Crystal & Symmetry & Case & Functional & Remark & Result \\
\hline
NiSi2 & Fm-3m & freestanding 0.62-nm-thick (111)-oriented thin film, atomic layers: 6, termination: Si on Ni (both surfaces), as-cut outer layer spacing: 0.78 Å, adsorbate: F (ordered, top surface), coverage: 8 atoms/nm², temperature: 300 K, current direction: [10-1] & PBEsol on rescaled r2SCAN geometries & not checked against measurements & ballistic conductance per width (Fermi level shifted by -0.2 eV) 7.42 G₀/nm; ballistic conductance per width (Fermi level shifted by -0.1 eV) 6.93 G₀/nm; ballistic conductance per width (Fermi level shifted by +0.1 eV) 3.97 G₀/nm; ballistic conductance per width (Fermi level shifted by +0.2 eV) 3.46 G₀/nm \\
NiAl & Pm-3m & freestanding 0.81-nm-thick (110)-oriented thin film, [1-10] transport, 4 ML slab, 300 K & PBEsol on rescaled r2SCAN geometries & not checked against measurements & ballistic conductance per width (Fermi level shifted by -0.2 eV) 9.15 G₀/nm; ballistic conductance per width (Fermi level shifted by -0.1 eV) 10.4 G₀/nm; ballistic conductance per width (Fermi level shifted by +0.1 eV) 11.9 G₀/nm; ballistic conductance per width (Fermi level shifted by +0.2 eV) 12.2 G₀/nm \\
NbAs & I4_1md & freestanding 1.18-nm-thick (001)-oriented thin film, asymmetric slab of 8 atomic layers, Nb-terminated top surface, 300 K, transport along the higher-conductivity in-plane <100> direction & RPBE on rescaled r2SCAN geometries & not checked against measurements & ballistic conductance per width (Fermi level shifted by -0.2 eV) 6.75 G₀/nm; ballistic conductance per width (Fermi level shifted by -0.1 eV) 6.06 G₀/nm; ballistic conductance per width (Fermi level shifted by +0.1 eV) 4.45 G₀/nm; ballistic conductance per width (Fermi level shifted by +0.2 eV) 4.58 G₀/nm \\
RhAl & Pm-3m & freestanding 1.89-nm-thick (110)-oriented thin film, [001] transport, 9 ML slab, 300 K & r²SCAN & not checked against measurements & ballistic conductance per width (Fermi level shifted by -0.2 eV) 11.9 G₀/nm; ballistic conductance per width (Fermi level shifted by -0.1 eV) 12.4 G₀/nm; ballistic conductance per width (Fermi level shifted by +0.1 eV) 13.1 G₀/nm; ballistic conductance per width (Fermi level shifted by +0.2 eV) 14.0 G₀/nm \\
CuAl2 & I4/mcm & freestanding 1.13-nm-thick (110)-oriented thin film, 11-atomic-layer slab, both surfaces Al-terminated, unrelaxed spacing of 0.77 Å to the subsurface Cu layer, T = 300 K, transport along [001] & RPBE on rescaled r2SCAN geometries & not checked against measurements & ballistic conductance per width 13.1 G₀/nm; ballistic conductance per cross-sectional area 0.881 ×10¹⁵ S/m²; ratio to the bulk's ballistic conductance per area 0.781; ratio to the bulk's conductivity (at the same constant relaxation time) 0.679 \\
Ir & Fm-3m & freestanding 1.16-nm-thick (100)-oriented thin film, 6 atomic planes, ordered array of 6.7 N adatoms per nm² on the upper surface, at 300 K, current flow in the [001] direction & PBEsol on rescaled r2SCAN geometries & not checked against measurements & ballistic conductance per width 20.9 G₀/nm; ballistic conductance per cross-sectional area 1.41 ×10¹⁵ S/m²; ratio to the bulk's ballistic conductance per area 0.683; ratio to the bulk's conductivity (at the same constant relaxation time) 0.421; ratio to the clean film's ballistic conductance (along the same crystal direction) 0.796 \\
NiSi & Pnma & freestanding 1.17-nm-thick (010)-oriented thin film, [100] transport, 7 ML slab, 300 K & RPBE on rescaled r2SCAN geometries & not checked against measurements & ballistic conductance per width 8.93 G₀/nm; ballistic conductance per cross-sectional area 0.583 ×10¹⁵ S/m²; ratio to the bulk's ballistic conductance per area 0.915; ratio to the bulk's conductivity (at the same constant relaxation time) 0.632 \\
Mo & Im-3m & freestanding 3.94-nm-thick (100)-oriented thin film, [011] transport, 25 ML slab, 300 K & PBEsol + non-self-consistent spin-orbit coupling on rescaled r2SCAN geometries & not checked against measurements & ballistic conductance per width (Fermi level shifted by -0.2 eV) 40.7 G₀/nm; ballistic conductance per width (Fermi level shifted by -0.1 eV) 42.5 G₀/nm; ballistic conductance per width (Fermi level shifted by +0.1 eV) 42.4 G₀/nm; ballistic conductance per width (Fermi level shifted by +0.2 eV) 45.8 G₀/nm \\
Ag & Fm-3m & freestanding 1.74-nm-thick (110)-oriented thin film, [1-10] transport, 12 ML slab, 300 K & r²SCAN & not checked against measurements & ballistic conductance per width 20.7 G₀/nm; ballistic conductance per cross-sectional area 0.920 ×10¹⁵ S/m²; ratio to the bulk's ballistic conductance per area 1.01; ratio to the bulk's conductivity (at the same constant relaxation time) 0.968 \\
IrAl & Pm-3m & freestanding 0.43-nm-thick (111)-oriented thin film, 5 atomic layers, Al-terminated on both sides, T = 300 K, transport along [10-1] & r²SCAN & not checked against measurements & ballistic conductance per width 4.18 G₀/nm; ballistic conductance per cross-sectional area 0.750 ×10¹⁵ S/m²; ratio to the bulk's ballistic conductance per area 2.45; ratio to the bulk's conductivity (at the same constant relaxation time) 1.59 \\
RuAl & Pm-3m & freestanding 0.75-nm-thick (100)-oriented thin film, 5-atomic-layer slab, Al termination on both surfaces, ordered O overlayer adsorbed on the upper one at a coverage of 5.6 atoms/nm², 300 K, current ∥ [011] & r²SCAN & not checked against measurements & ballistic conductance per width (Fermi level shifted by -0.2 eV) 5.84 G₀/nm; ballistic conductance per width (Fermi level shifted by -0.1 eV) 5.85 G₀/nm; ballistic conductance per width (Fermi level shifted by +0.1 eV) 4.73 G₀/nm; ballistic conductance per width (Fermi level shifted by +0.2 eV) 4.12 G₀/nm \\
TaP & I41md & free-standing 0.43 nm thick (112) film, 4 atomic layers, unlike faces with the top one Ta-terminated, 300 K, current along [11-1] & RPBE on rescaled r2SCAN geometries & not checked against measurements; very sensitive to the Fermi level & ballistic conductance per width 0.308 G₀/nm; ballistic conductance per cross-sectional area 0.0545 ×10¹⁵ S/m²; ratio to the bulk's ballistic conductance per area 1.76; ratio to the bulk's conductivity (at the same constant relaxation time) 1.32 \\
Rh & Fm-3m & freestanding 0.67-nm-thick (110)-oriented thin film, 5 atomic planes, ordered array of 9.8 F adatoms per nm² on the upper surface, at 300 K, current flow in the [001] direction & RPBE on rescaled r2SCAN geometries & not checked against measurements; functionals differ widely on its moments & ballistic conductance per width 8.47 G₀/nm; ballistic conductance per cross-sectional area 0.964 ×10¹⁵ S/m²; ratio to the bulk's ballistic conductance per area 0.414; ratio to the bulk's conductivity (at the same constant relaxation time) 0.166; ratio to the clean film's ballistic conductance (along the same crystal direction) 0.621 \\
Al3Sc & Pm-3m & freestanding 3.07-nm-thick (111)-oriented thin film, [10-1] transport, 13 ML slab, 300 K & PBEsol on rescaled r2SCAN geometries & not checked against measurements & ballistic conductance per width (Fermi level shifted by -0.2 eV) 17.7 G₀/nm; ballistic conductance per width (Fermi level shifted by -0.1 eV) 15.6 G₀/nm; ballistic conductance per width (Fermi level shifted by +0.1 eV) 15.3 G₀/nm; ballistic conductance per width (Fermi level shifted by +0.2 eV) 15.6 G₀/nm \\
MoSi2 & I4/mmm & free-standing 0.39 nm thick (001) film, 3 atomic layers, both faces Si-terminated and cut 1.29 Å above the next Mo layer, 300 K, current along [010] & r²SCAN & not checked against measurements; the relaxation wasn't fully converged; magnetic here, unlike the bulk, perhaps spuriously; functionals differ widely on its moments & ballistic conductance per width 5.25 G₀/nm; ballistic conductance per cross-sectional area 1.04 ×10¹⁵ S/m²; ratio to the bulk's ballistic conductance per area 9.60; ratio to the bulk's conductivity (at the same constant relaxation time) 9.64; share of the ballistic conductance in the majority spin channel 34 % \\
W & Im-3m & freestanding 0.67-nm-thick (110)-oriented thin film, 3 atomic planes, ordered array of 7 H adatoms per nm² on the upper surface, at 300 K, current flow in the [001] direction & RPBE on rescaled r2SCAN geometries & not checked against measurements & ballistic conductance per width 9.26 G₀/nm; ballistic conductance per cross-sectional area 1.06 ×10¹⁵ S/m²; ratio to the bulk's ballistic conductance per area 1.17; ratio to the bulk's conductivity (at the same constant relaxation time) 0.810; ratio to the clean film's ballistic conductance (along the same crystal direction) 0.809 \\